rVV10 predicts that NdHI2 [P63/mmc] (on the lattice of LaHI2) (remark: doubtful: the run may have ended in a false, metastable or unconverged electronic or spin state) has a maximum spin magnetic moment on a single atom of 2.980 μB.